Computed values

| crystal | symmetry | case | theory | remark | result |
|---|---|---|---|---|---|
| amorphous oxide of In and Ga in the atomic ratio 3:1 | - | In atom (bonded to 6 O; 2.00 Å from the defect) at an O vacancy (charge +2; the missing O was bonded to 3 In and 1 Ga; nearest metals In at 2.0 Å, In at 2.0 Å, Ga at 2.2 Å, In at 2.6 Å and Ga at 3.7 Å) | HSE06 on r2SCAN geometries | such values missed their lab check, which had only other elements; a learned potential made the glass | nuclear quadrupole interaction constant C_Q(¹¹⁵In) -193 MHz |
| amorphous oxide with a metal composition of In:Ga:Zn = 1:3:6 | - | Zn atom (bonded to 3 O and 1 H; to 4 O without the defect; 1.67 Å from the defect) at an O vacancy holding two H (charge 0; as two H on metals; the missing O was bonded to 4 Zn; nearest metals Zn at 1.8 Å, Zn at 2.1 Å, Zn at 2.4 Å, Zn at 2.8 Å and Ga at 3.4 Å) | r²SCAN | such values missed their lab check; a learned potential made the glass | C_Q(⁶⁷Zn) -10.2 MHz; quadrupolar asymmetry parameter ηQ 0.88 |
| amorphous Ga-Zn oxide (Ga:Zn = 1:2) | - | Zn atom (bonded to 4 O; 3.42 Å from the defect) at interstitial H (charge -1; as a hydroxyl; nearest metals Zn at 2.4 Å, Zn at 2.5 Å, Ga at 2.6 Å, Zn at 2.7 Å and Ga at 3.2 Å) | HSE06 on r2SCAN geometries | such values missed their lab check; a learned potential made the glass; the structure isn't a minimum in HSE06; metals trap two of the electrons, and in HSE06 such forms are almost never as stable as charge +1; includes a lasting rearrangement of the glass | C_Q(⁶⁷Zn) 16.5 MHz |
| Al(acac)I2/Ni₂Al₃(101̄1) (Al-terminated) | - | acac: acetylacetonate | detailed balance with unit sticking on RPBE//rev-vdW-DF2 | the same calculation in rev-vdW-DF2 missed its lab check on binding energies; some starts fell apart, so it may be short-lived | log10 of the desorption rate constant in s⁻¹ at 200 °C 10.6; log10 of the desorption rate constant in s⁻¹ at 300 °C 12.2; log10 of the desorption rate constant in s⁻¹ at 400 °C 13.3 |
| SiH₂CH₃ adsorbed on Si-terminated Mo₃Si(110) precovered with 7.4 Br per nm² | - | 1.35 nm² cell | optB88-vdW//rev-vdW-DF2 | the same calculation in rev-vdW-DF2 missed its lab check on clean surfaces | formation energy relative to CH₄(g), SiH₄(g) and H₂(g) 0.67 eV; shift in adsorption energy vs. the clean surface (positive if weaker) 1.56 eV |
| one Ca atom on free-standing monolayer 1H-MoSe2 with a vacancy of one Mo and all its six Se neighbours | - | - | RPBE on r2SCAN+rVV10 geometries | the same calculation in r2SCAN+rVV10 missed its lab check; the empty opening is metastable | −ΔE_ads at the most stable site, relative to the free atom 4.65 eV; energy at the top of the pass-through barrier, relative to the atom far from the sheet -4.40 eV; most favourable site energy, adatom on the perfect sheet taken as zero -4.21 eV; energy change from an adatom on the pristine sheet to the transition state for crossing the sheet -3.96 eV |
| SiO₂(101) (α-cristobalite, 4.9 single silanols/nm²) | - | reaction Si-O-H* + Ti(OMe)4 → Si-O-Ti(OMe)3* + MeOH (next cycle's ligand exchange; following O-H* + SiCl4 → O-SiCl3* + HCl and then O-SiCl3* + H2O → O-SiCl2(OH)* + HCl and then O-SiCl2(OH)* + H2O → O-SiCl(OH)2* + HCl and then O-SiCl(OH)2* + H2O → O-Si(OH)3* + HCl; the grafted Si is bonded to one O of the surface), 1.63 nm² cell | rev-vdW-DF2//r2SCAN+rVV10 | r2SCAN+rVV10 missed its lab check on barriers | reaction barrier with respect to the adsorbed initial state 0.30 eV; ETS relative to the separated reactants -0.82 eV; backward activation energy from the adsorbed product complex 0.37 eV; overall energy barrier including desorption (largest rise from any state to a subsequent one) 0.68 eV |
| CH₃CH(CH₃)OH on Cl/Ru(0001) at an Cl precoverage of 5.9 atoms/nm² | - | 1.02 nm² cell | r2SCAN+rVV10//rev-vdW-DF2 | the same calculation in rev-vdW-DF2 missed its lab check on clean surfaces | adsorption energy, with more negative values meaning stronger binding -1.18 eV; shift in adsorption energy vs. the clean surface (positive if weaker) -0.08 eV |
| Pd/Au(111) (single adatom) | - | - | transition-state theory on PBEsol with r2SCAN+rVV10's prefactor | the same calculation in r2SCAN+rVV10 missed its lab check on barriers; only a scale, as the barrier is under 3 kT | site-to-site jump frequency per path along the easiest direction at 400 °C 2.2e+11 s⁻¹ |
| Cr segregated at the Σ5 (310)[001] symmetric tilt grain boundary in bcc Mo | - | most stable site, one solute atom per 0.78 nm² | r²SCAN | - | shortest Cr-Mo distance from the solute 2.48 Å; atoms-in-molecules (AIM) charge of the Cr solute atom 0.26 e; Hirshfeld-partitioned magnetic moment of solute Cr 1.57 Bohr magnetons; Voronoi polyhedral volume of the Cr solute atom 15.8 Å3 |
| hydroxylated bixbyite In₂O₃(111) (3.4 bridging OH nm⁻²) | - | reaction O-H* + Ti(NMe2)4 → O-Ti(NMe2)3* + HNMe2 (first ligand exchange), 1.78 nm² cell | r2SCAN+rVV10 | not checked against measurements; other bonds change too | overall reaction energy, from separated reactants to separated products -1.90 eV; energy of the adsorbed products relative to the separated reactants, before desorption -2.59 eV; E_des (product) 0.69 eV |
| single oxygen vacancy flanked by 2 N that substitute for 2 O, near the interface of amorphous Al₂O₃ on amorphous InGa₃Zn₂O₈ | - | 0.7 Å into the amorphous Al2O3 from interface 1 | HSE | one site in one model; the defect moves or rebonds away from this site; a broken-symmetry spin state | net spin magnetic moment in charge state +5 1 Bohr magnetons; largest Hirshfeld atomic magnetic moment, on N, in charge state +5 0.91 Bohr magnetons |
| reactant complex of the gas-phase ligand exchange ScCp2Cl + AlCl3 → ScCpCl2 + AlCpCl2 | - | singlet | ωB97X-D3(BJ) | - | r(Al–C) for the bond made in the reaction 3.86 Å; Mayer bond order (MBO) of the Al–C bond created during the reaction 0.00 |
| gaseous WF5(NiPr2)⁺ | - | doublet, cation of: (diisopropylamido)pentafluorotungsten | ωB97X-D3(BJ) | the ion is at best metastable | center-to-ligand d_min(W–F) 1.809 Å; max. central atom-ligand distance d(W-F) 1.819 Å; internuclear separation R(W–N) 2.153 Å; smallest angle between two W–F bonds at the same W atom 88 deg; θ_max(F–W–F) 173 deg; smallest angle between W–F and W–N bonds at the same W atom 82 deg |
| Si2N2O | Cmc21 | Ni migration by the interstitial mechanism, path: the lowest for long-range travel along one line, charge 0 | DD-r2SCAN | not checked against measurements | Em 0.56 eV |
| amorphous oxide of In and Zn in the atomic ratio 1:3 | - | O atom (neighbours In at 2.06 Å (which has 6 O), In at 2.07 Å (6 O), In at 2.08 Å (6 O); 3.86 Å from the defect) at an O vacancy holding one H (charge -1; as H on metal; the missing O was bonded to 1 In and 3 Zn; nearest metals Zn at 1.9 Å, Zn at 2.1 Å, Zn at 2.1 Å, In at 2.2 Å and Zn at 3.1 Å) | LAK on r2SCAN geometries | such values missed their lab check; a learned potential made the glass; it may ionize in a larger cell; metals trap two of the electrons, and in HSE06 such forms are almost never as stable as charge +1 | ¹⁷O quadrupole coupling constant (C_Q) 3.95 MHz; quadrupolar asymmetry parameter ηQ 0.83 |